Q: What does r²SCAN give for C substituting for O next to P substituting for Si in quartz (SiO2) (P3221) (most favourable atomic arrangement for each defect charge) (remark: the supercell may bias an open shell's anisotropy; not checked against measurements)?
A: The linear strain dependence of the formation energy under in-plane biaxial tension on (001), defect charge +1, Fermi level pinned at the valence band edge is 9 meV/%, the lowest slope of formation energy vs. tensile strain among defect orientations, uniaxial stress along [100], charge +1, Fermi level at the valence band maximum is -17 meV/% and the upper limit over orientations of the formation energy vs. tensile strain slope, uniaxial stress along [100], charge +1, Fermi energy at the valence band edge is 25 meV/%.

Q: What does r²SCAN give for interstitial Ir in α-Al2O3 (R-3c) (in its lowest form at each charge) (remark: the supercell may bias an open shell's anisotropy; not checked against measurements)?
A: The linear strain dependence of the formation energy under in-plane biaxial tension on (001), defect charge +2, Fermi level pinned at the valence band edge is -243 meV/%, the lowest slope of formation energy vs. tensile strain among defect orientations, uniaxial stress along [100], charge +2, Fermi level at the valence band maximum is -113 meV/% and the upper limit over orientations of the formation energy vs. tensile strain slope, uniaxial stress along [100], charge +2, Fermi energy at the valence band edge is -67 meV/%.

Task: estimate the HSE06 result for Fe substituting for Ga next to Sn substituting for Ga in beta-Ga2O3 (C2/m) (most favourable atomic arrangement for each defect charge) (remark: the supercell may bias an open shell's anisotropy; not checked against measurements).
Answer: biaxial strain coefficient of the formation energy, (001) plane, tensile strain positive, charge state q = 0 -188 meV/% and dE_f/dε (uniaxial stress ∥ [100], tensile ε > 0, q = 0) -32 meV/%

Q: What does HSE06 give for Zr substituting for In next to interstitial O in bixbyite In2O3 (most favourable atomic arrangement for each defect charge) (remark: the pair may not be bound; the supercell may bias an open shell's anisotropy; not checked against measurements)?
A: The (dE_f/dε_∥)_min over orientations, (001) biaxial strain, tension positive, q = +2, EF = E_VBM is -133 meV/%, the largest (most positive) strain derivative of the formation energy among defect orientations, (001) biaxial tension, charge state +2, Fermi level at the valence band maximum is -80 meV/%, the lowest slope of formation energy vs. tensile strain among defect orientations, uniaxial stress along [110], charge +2, Fermi level at the valence band maximum is -71 meV/% and the upper limit over orientations of the formation energy vs. tensile strain slope, uniaxial stress along [110], charge +2, Fermi energy at the valence band edge is -16 meV/%.

Task: estimate the r²SCAN result for C substituting for O next to W substituting for Hf in monoclinic HfO2 (P21/c) (most favourable atomic arrangement for each defect charge) (remark: the supercell may bias an open shell's anisotropy; not checked against measurements).
Answer: linear strain dependence of the formation energy under in-plane biaxial tension on (001), defect charge -2, Fermi level pinned at the valence band edge -95 meV/% and first derivative of the defect formation energy with respect to tensile strain, [100] uniaxial stress, q = -2, Fermi level pinned at the top of the valence band -123 meV/%

Q: What does HSE06 give for Ta substituting for Hf next to a Zr-site vacancy in HfZrO4 (Pc) (chemically ordered alloy, most stable configuration at every charge state) (remark: the supercell may bias an open shell's anisotropy; not checked against measurements)?
A: The linear strain dependence of the formation energy under in-plane biaxial tension on (001), defect charge -4, Fermi level pinned at the valence band edge is -99 meV/% and the first derivative of the defect formation energy with respect to tensile strain, [100] uniaxial stress, q = -4, Fermi level pinned at the top of the valence band is 58 meV/%.

Task: estimate the DD-r²SCAN result for Mg on Si's site next to P on Si's site in beta-Si3N4 (P63/m) (in its lowest form at each charge) (remark: the supercell may bias an open shell's anisotropy; not checked against measurements).
Answer: linear strain dependence of the formation energy under in-plane biaxial tension on (001), defect charge +1, Fermi level pinned at the valence band edge -178 meV/%, lowest slope of formation energy vs. tensile strain among defect orientations, uniaxial stress along [100], charge +1, Fermi level at the valence band maximum -71 meV/% and upper limit over orientations of the formation energy vs. tensile strain slope, uniaxial stress along [100], charge +1, Fermi energy at the valence band edge -26 meV/%